Calculated properties

We ran r²SCAN+rVV10 on substitutional Na_Pb at the 180° domain boundary on (100) in tetragonal PbTiO₃ (coherently strained on SrTiO₃, defect in the -1 charge state at (0, 0, 0) of the non-polar reference cell, areal defect density on the wall 1/65 Å⁻², flat-wall migration) (remark: not checked against measurements; uncorrected for its images' field, which can attract the wall) and found that its migration barrier for the domain-wall step through the defect, easier direction is 0.267 eV, its activation energy for the domain wall to step through the defect (harder direction) is 0.361 eV, its ΔE_barrier for the DW to pass the defect, overall, easier direction is 0.422 eV and its highest overall energy barrier for domain-wall motion past the defect in the harder direction is 0.423 eV.
When F in place of O at the 180° domain wall on (11-20) in R3c LiNbO3 (the Y wall, charge +1, defect at (0.25, 0.625, 0.875) of the non-polar parent's rhombohedral cell, one defect per 82 Å² of wall) is calculated with r²SCAN on r²SCAN+rVV10 geometries (remark: not checked against measurements; uncorrected for its images' field, which can attract the wall), the migration barrier for the domain-wall step through the defect, easier direction is 0.086 eV, the activation energy for the domain wall to step through the defect (harder direction) is 0.219 eV, the ΔE_barrier for the DW to pass the defect, overall, easier direction is 0.268 eV and the highest overall energy barrier for domain-wall motion past the defect in the harder direction is 0.286 eV.
When Nb_Li at the 180° (112̄0) DW in R3c-LiTaO₃ (Y-type wall, q = +4, defect at (0.25, 0.25, 0.25) in the rhombohedral cell of the paraelectric parent, 81 Å² of wall per defect) is calculated with PBEsol on r²SCAN+rVV10 geometries (remark: not checked against measurements; the periodic cell distorts the wall's potential step; uncorrected for its images' field, which can attract the wall), the migration barrier for the domain-wall step through the defect, easier direction is 0.988 eV, the activation energy for the domain wall to step through the defect (harder direction) is 1.007 eV, the ΔE_barrier for the DW to pass the defect, overall, easier direction is 1.008 eV and the highest overall energy barrier for domain-wall motion past the defect in the harder direction is 1.044 eV.
When a vacancy of Pb paired with a vacancy of O at the 180° domain wall on (100) in tetragonal PbTiO3 (pseudomorphic to SrTiO₃ in a and b, two-site defect carrying charge 0 at (0, 0, 0) and (-0.5, -0.5, 0) in the high-symmetry nonpolar cell, 1 per 65 Å² of DW, motion in the flat-wall approximation) is calculated with r²SCAN on r²SCAN+rVV10 geometries (remark: not checked against measurements; the defect partly reverses its neighbours), the migration barrier for the domain-wall step through the defect, easier direction is 0.096 eV, the activation energy for the domain wall to step through the defect (harder direction) is 0.208 eV, the ΔE_barrier for the DW to pass the defect, overall, easier direction is 0.769 eV and the highest overall energy barrier for domain-wall motion past the defect in the harder direction is 0.769 eV.
We ran HSE06 on r²SCAN+rVV10 geometries on wurtzite ZnO with Al replacing Zn at the 180° domain wall on (112̄0) (armchair inversion domain boundary, defect charge state +1, one defect per 116 Å² of wall area, wall kept planar as it moves) (remark: not checked against measurements; uncorrected for its images' field, which can attract the wall) and found that its migration barrier for the domain-wall step through the defect, easier direction is 1.119 eV, its activation energy for the domain wall to step through the defect (harder direction) is 1.120 eV, its ΔE_barrier for the DW to pass the defect, overall, easier direction is 1.123 eV and its highest overall energy barrier for domain-wall motion past the defect in the harder direction is 1.123 eV.
When Yb_Li at the 180° (112̄0) DW in R3c-LiNbO₃ (Y-type wall, q = +2, defect at (0.25, 0.25, 0.25) in the rhombohedral cell of the paraelectric parent, 82 Å² of wall per defect) is calculated with r²SCAN on r²SCAN+rVV10 geometries (remark: not checked against measurements; uncorrected for its images' field, which can attract the wall), the migration barrier for the domain-wall step through the defect, easier direction is 0.212 eV, the activation energy for the domain wall to step through the defect (harder direction) is 0.213 eV, the ΔE_barrier for the DW to pass the defect, overall, easier direction is 0.300 eV and the highest overall energy barrier for domain-wall motion past the defect in the harder direction is 0.321 eV.
We ran LDA on r²SCAN+rVV10 geometries on Zr in place of Ti at the 180° domain wall on (100) in tetragonal BaTiO3 (with a and b clamped to SrTiO3, charge 0, defect at (0.5, 0.5, 0.5) of the non-polar parent's cell, one defect per 65 Å² of wall, wall moving held flat) (remark: not checked against measurements; may not be converged with the cell's length) and found that its migration barrier for the domain-wall step through the defect, easier direction is 0.205 eV, its activation energy for the domain wall to step through the defect (harder direction) is 0.206 eV, its ΔE_barrier for the DW to pass the defect, overall, easier direction is 0.377 eV, its highest overall energy barrier for domain-wall motion past the defect in the harder direction is 0.377 eV and its domain-wall propagation barrier in the absence of the defect, at equal wall area is 0.350 eV.
When substitutional W_Ti at the 180° domain boundary on (100) in tetragonal PbTiO₃ (coherently strained on SrTiO₃, defect in the +2 charge state at (0.5, 0.5, 0.5) of the non-polar reference cell, areal defect density on the wall 1/65 Å⁻², flat-wall migration) is calculated with HSE06 on r²SCAN+rVV10 geometries (remark: not checked against measurements; uncorrected for its images' field, which can attract the wall; may not be converged with the cell's length), the migration barrier for the domain-wall step through the defect, easier direction is 0.496 eV, the activation energy for the domain wall to step through the defect (harder direction) is 0.497 eV, the ΔE_barrier for the DW to pass the defect, overall, easier direction is 0.502 eV and the highest overall energy barrier for domain-wall motion past the defect in the harder direction is 0.504 eV.
When N dopant on the O site at the 180° (010) domain wall in orthorhombic Pca2_1 HfO₂ (with the tetragonal pattern reversed and the polar layers in register, which is locally Pbca, charge -1, defect at (0.25, 0.25, 0.25) of the non-polar parent's cell, 4-fold O site, one defect per 53 Å² of wall, wall moving with oxygen staying in its cation tetrahedron) is calculated with r²SCAN+rVV10 (remark: not checked against measurements; uncorrected for its images' field, which can attract the wall), the migration barrier for the domain-wall step through the defect, easier direction is 2.297 eV, the activation energy for the domain wall to step through the defect (harder direction) is 2.307 eV, the ΔE_barrier for the DW to pass the defect, overall, easier direction is 2.302 eV and the highest overall energy barrier for domain-wall motion past the defect in the harder direction is 2.307 eV.
When substitutional F_O at the 180° domain boundary on (100) in tetragonal PbTiO₃ (coherently strained on SrTiO₃, defect in the +1 charge state at (0, 0.5, 0.5) of the non-polar reference cell, areal defect density on the wall 1/65 Å⁻², flat-wall migration) is calculated with r²SCAN+rVV10 (remark: not checked against measurements; uncorrected for its images' field, which can attract the wall), the migration barrier for the domain-wall step through the defect, easier direction is 0.301 eV, the activation energy for the domain wall to step through the defect (harder direction) is 0.362 eV, the ΔE_barrier for the DW to pass the defect, overall, easier direction is 0.404 eV and the highest overall energy barrier for domain-wall motion past the defect in the harder direction is 0.405 eV.
We ran r²SCAN+rVV10 on (La_Hf, V_O) defect pair at the 180° domain wall parallel to (010) in the polar orthorhombic Pca2₁ phase of Hf₀.₅Zr₀.₅O₂ (X_2^- mode changes sign across the DW, polar layers unshifted (locally Pbca), [001] layered cation ordering, q = +1, pair at (0, 0, 0) and (0.25, -0.25, 0.25) in the nonpolar reference cell, O_3c site, 1 pair/53 Å² of DW, DW motion by O shifts across the cation plane) (remark: not checked against measurements; the defect's form is only metastable; uncorrected for its images' field, which can attract the wall) and found that its migration barrier for the domain-wall step through the defect, easier direction is 0.712 eV, its activation energy for the domain wall to step through the defect (harder direction) is 0.910 eV, its ΔE_barrier for the DW to pass the defect, overall, easier direction is 0.922 eV and its highest overall energy barrier for domain-wall motion past the defect in the harder direction is 0.992 eV.
We ran r²SCAN on r²SCAN+rVV10 geometries on Gd in place of Hf paired with a vacancy of O at the 180° domain wall on (010) in polar orthorhombic (Pca21) HfO2 (with the tetragonal pattern reversed and the polar layers in register, which is locally Pbca, charge +1, defect at (0, 0, 0) and (0.25, -0.25, -0.25) of the non-polar parent's cell, 3-fold O site, one defect per 53 Å² of wall, wall moving with oxygen crossing the cation plane) (remark: not checked against measurements; the defect partly reverses its neighbours; the defect changes its form as the wall passes; a layer can be half reversed, so the wall's places are only nominal; the defect's form is only metastable; a lower path may be missing; uncorrected for its images' field, which can attract the wall) and found that its migration barrier for the domain-wall step through the defect, easier direction is 1.121 eV, its activation energy for the domain wall to step through the defect (harder direction) is 1.266 eV, its ΔE_barrier for the DW to pass the defect, overall, easier direction is 1.294 eV and its highest overall energy barrier for domain-wall motion past the defect in the harder direction is 1.507 eV.
When a proton bound to oxygen at the 180-degree domain wall on (100) in polar orthorhombic (Pca21) Hf₀.₅Zr₀.₅O₂ (with the tetragonal pattern reversed and the polar layers in register, cations ordered in planes that alternate along c, charge +1, defect at (0.25, 0.75, 0.25) of the non-polar parent's cell, 3-fold O site, one defect per 51 Å² of wall, wall moving with oxygen crossing the cation plane) is calculated with LDA on r²SCAN+rVV10 geometries (remark: not checked against measurements; uncorrected for its images' field, which can attract the wall), the migration barrier for the domain-wall step through the defect, easier direction is 0.023 eV, the activation energy for the domain wall to step through the defect (harder direction) is 0.243 eV, the ΔE_barrier for the DW to pass the defect, overall, easier direction is 0.489 eV and the highest overall energy barrier for domain-wall motion past the defect in the harder direction is 0.506 eV.
When O in place of N at the 180° domain wall on (10-10) in wurtzite AlN (the zigzag inversion boundary IDB*, at +4% biaxial strain across the polar axis, charge +1, one defect per 94 Å² of wall, wall moving held flat) is calculated with LDA on r²SCAN+rVV10 geometries (remark: not checked against measurements; uncorrected for its images' field, which can attract the wall), the migration barrier for the domain-wall step through the defect, easier direction is 1.680 eV, the activation energy for the domain wall to step through the defect (harder direction) is 1.817 eV, the ΔE_barrier for the DW to pass the defect, overall, easier direction is 1.915 eV and the highest overall energy barrier for domain-wall motion past the defect in the harder direction is 1.921 eV.
We ran PBEsol on r²SCAN+rVV10 geometries on Hf dopant on the Zr site at the 180° (010) domain wall in orthorhombic Pca2_1 ZrO₂ (tetragonal mode preserved across the wall, polar layers in registry, charge state 0, defect at (0, 0, 0) in the nonpolar parent cell, one defect per 54 Å² of wall, wall motion with O remaining inside its cation tetrahedron) (remark: not checked against measurements) and found that its migration barrier for the domain-wall step through the defect, easier direction is 0.088 eV, its activation energy for the domain wall to step through the defect (harder direction) is 0.125 eV, its ΔE_barrier for the DW to pass the defect, overall, easier direction is 0.140 eV, its highest overall energy barrier for domain-wall motion past the defect in the harder direction is 0.141 eV and its domain-wall propagation barrier in the absence of the defect, at equal wall area is 0.098 eV.
When paired Sc_Al and V_N at the 180° DW on (213̄0) in wz-AlN (array of kinks spaced 2.5 cells apart on an IDB*, wall moves as the kinks move, defect of charge +1 with its members at (0.333, 0.667, 0) and (0.333, 0.667, 0.5) of the non-polar parent cell, wall area 82 Å²/defect) is calculated with LDA on r²SCAN+rVV10 geometries (remark: not checked against measurements; uncorrected for its images' field, which can attract the wall), the migration barrier for the domain-wall step through the defect, easier direction is 0.548 eV, the activation energy for the domain wall to step through the defect (harder direction) is 0.549 eV, the ΔE_barrier for the DW to pass the defect, overall, easier direction is 1.232 eV and the highest overall energy barrier for domain-wall motion past the defect in the harder direction is 1.515 eV.
When wurtzite AlN with Be replacing Al at the 180° domain wall on (101̄0) (zigzag-type IDB*, defect charge state -1, defect coverage of one per 185 Å² of wall, planar wall displacement) is calculated with PBEsol on r²SCAN+rVV10 geometries (remark: not checked against measurements; uncorrected for its images' field, which can attract the wall), the migration barrier for the domain-wall step through the defect, easier direction is 5.060 eV, the activation energy for the domain wall to step through the defect (harder direction) is 5.235 eV, the ΔE_barrier for the DW to pass the defect, overall, easier direction is 5.739 eV and the highest overall energy barrier for domain-wall motion past the defect in the harder direction is 5.739 eV.
When B in place of Ga at the 180° domain wall on (21-30) in wurtzite GaN (an IDB* with a kink every 2½ cells, whose step moves those kinks, charge 0, one defect per 87 Å² of wall) is calculated with r²SCAN on r²SCAN+rVV10 geometries (remark: not checked against measurements), the migration barrier for the domain-wall step through the defect, easier direction is 0.947 eV, the activation energy for the domain wall to step through the defect (harder direction) is 0.948 eV, the ΔE_barrier for the DW to pass the defect, overall, easier direction is 1.405 eV, the highest overall energy barrier for domain-wall motion past the defect in the harder direction is 1.405 eV and the domain-wall propagation barrier in the absence of the defect, at equal wall area is 1.135 eV.
We ran r²SCAN+rVV10 on Nb in place of Ti at the 180° domain wall on (100) in tetragonal BaTiO3 (with a and b clamped to SrTiO3, charge +1, defect at (0.5, 0.5, 0.5) of the non-polar parent's cell, one defect per 65 Å² of wall, wall moving held flat) (remark: not checked against measurements; uncorrected for its images' field, which can attract the wall) and found that its migration barrier for the domain-wall step through the defect, easier direction is 0.219 eV, its activation energy for the domain wall to step through the defect (harder direction) is 0.219 eV, its ΔE_barrier for the DW to pass the defect, overall, easier direction is 0.299 eV and its highest overall energy barrier for domain-wall motion past the defect in the harder direction is 0.300 eV.
We ran LDA on r²SCAN+rVV10 geometries on wurtzite AlN with B replacing Al at the 180° domain wall on (213̄0) (kinked IDB*, kink spacing 2½ cells, migrating by kink motion, charge state 0, one defect per 123 Å² of wall) (remark: not checked against measurements) and found that its migration barrier for the domain-wall step through the defect, easier direction is 1.286 eV, its activation energy for the domain wall to step through the defect (harder direction) is 1.286 eV, its ΔE_barrier for the DW to pass the defect, overall, easier direction is 1.645 eV, its highest overall energy barrier for domain-wall motion past the defect in the harder direction is 1.646 eV and its domain-wall propagation barrier in the absence of the defect, at equal wall area is 1.448 eV.
When wurtzite AlN with Gd replacing Al at the 180° domain wall on (112̄0) (armchair inversion domain boundary, defect charge state 0, one defect per 107 Å² of wall area, wall kept planar as it moves) is calculated with r²SCAN+rVV10 (remark: not checked against measurements), the migration barrier for the domain-wall step through the defect, easier direction is 1.852 eV, the activation energy for the domain wall to step through the defect (harder direction) is 1.852 eV, the ΔE_barrier for the DW to pass the defect, overall, easier direction is 2.192 eV, the highest overall energy barrier for domain-wall motion past the defect in the harder direction is 2.192 eV and the domain-wall propagation barrier in the absence of the defect, at equal wall area is 2.042 eV.
We ran LDA on r²SCAN+rVV10 geometries on La dopant on the Zr site at the 180° (010) domain wall in orthorhombic Pca2_1 ZrO₂ (tetragonal mode preserved across the wall, polar layers in registry, charge state -1, defect at (0, 0, 0) in the nonpolar parent cell, one defect per 54 Å² of wall, wall motion with O remaining inside its cation tetrahedron) (remark: not checked against measurements; the wall slides freely from some places; uncorrected for its images' field, which can attract the wall) and found that its migration barrier for the domain-wall step through the defect, easier direction is 0.230 eV, its activation energy for the domain wall to step through the defect (harder direction) is 0.283 eV, its ΔE_barrier for the DW to pass the defect, overall, easier direction is 0.453 eV and its highest overall energy barrier for domain-wall motion past the defect in the harder direction is 0.454 eV.
When Pb dopant on the Hf site at the 180° (010) domain wall in orthorhombic Pca2_1 Hf₀.₅Zr₀.₅O₂ (cations ordered in alternating (001) layers, Pbca-type wall reversing the tetragonal pattern but keeping polar-layer registry, q = 0 defect on the (0, 0, 0) site of the paraelectric parent cell, one per 53 Å² of wall, switching path with O going through the cation plane) is calculated with r²SCAN+rVV10 (remark: not checked against measurements), the migration barrier for the domain-wall step through the defect, easier direction is 0.793 eV, the activation energy for the domain wall to step through the defect (harder direction) is 0.826 eV, the ΔE_barrier for the DW to pass the defect, overall, easier direction is 0.812 eV, the highest overall energy barrier for domain-wall motion past the defect in the harder direction is 0.826 eV and the domain-wall propagation barrier in the absence of the defect, at equal wall area is 0.743 eV.
When N in place of O at the 180° domain wall on (11-20) in R3c LiNbO3 (the Y wall, charge -1, defect at (0.875, 0.25, 0.625) of the non-polar parent's rhombohedral cell, one defect per 82 Å² of wall) is calculated with PBEsol on r²SCAN+rVV10 geometries (remark: not checked against measurements; uncorrected for its images' field, which can attract the wall), the migration barrier for the domain-wall step through the defect, easier direction is 0.167 eV, the activation energy for the domain wall to step through the defect (harder direction) is 0.168 eV, the ΔE_barrier for the DW to pass the defect, overall, easier direction is 0.246 eV and the highest overall energy barrier for domain-wall motion past the defect in the harder direction is 0.248 eV.